Computed values

Crystal, Space group, System, Theory, Remark, Result
rhombohedral InAlS3 (11-20) surface, "R3c, no. 161", 12.7 Å slab, GGA-PBEsol, -, VBM depth below vacuum 6.4 eV
ScAlN2, C2/m, -, GGA-PBEsol, -, mean atomic volume 10 A^3/atom
scheelite lanthanum niobate, -, "Sr substituting for La, 1 out of 4", r²SCAN, -, net magnetic moment of the simulation cell (spin only) 1 Bohr magnetons; maximum local spin moment 0.080 Bohr magnetons
monoclinic Sn3Ge4SeTe6, "Cm, no. 8", "Al substituting for Ge (site 1 of 4), 1 out of 12", GGA-PBEsol, doubtful, substitution energy 0.0 eV
B1 aluminum nitride, -, "Mg substituting for Al, 1 out of 27", GGA-PBEsol, -, substitution energy 2.2 eV
orthorhombic Li2CdSiO4, "Pmn21, no. 31", -, GGA-PBEsol, -, ρ_calc 4.137 g cm⁻³; ⟨d_NN⟩ 1.786 Å; lattice parameter a 6.455 Å; b-axis lattice constant 5.365 Å; unit-cell parameter c 5.062 Å; mean interatomic distance between silicon and its 4 nearest neighbouring atoms 1.649 Å
orthorhombic PtPdSi2, "Pmc21, no. 26", -, GGA-PBE, -, lattice parameter a 3.550 Å; b-axis lattice constant 6.079 Å; unit-cell parameter c 5.636 Å; ρ_calc 9.767 g cm⁻³; ⟨d_NN⟩ 2.447 Å; minimum interatomic distance 2.427 Å
orthorhombic PtPdZn2, "Cmcm, no. 63", -, GGA-PBE, doubtful: it includes the strain energy of another functional's geometry, E_form -0.5 eV/atom
rosiaite-type lead metaantimonate, -, "neutral vacancy on the Sb sublattice, 27 atoms per supercell", GGA-PBE, -, average displacement of first-nearest-neighbor atoms away from the defect site 0.209 Å; largest atomic shift in the host crystal 0.270 Å
monoclinic BaSnS2 (010) surface, "P21/c, no. 14", 18.7 Å slab, r²SCAN, -, ⟨d_NN⟩ 2.698 Å; slab thickness between the outermost nuclei 15.38 Å; minimum interatomic distance 2.514 Å
MgCdZr2Ni4In2, Amm2, -, LDA, doubtful: it includes the strain energy of another functional's geometry, E_form -0.3 eV/atom
monoclinic TaAs2 (tantalum diarsenide), "C2/m, no. 12", "neutral vacancy on the Ta sublattice, 36 atoms per supercell", GGA-PBEsol, -, calculated energy of the lowest unoccupied state relative to the highest occupied state 0.000 eV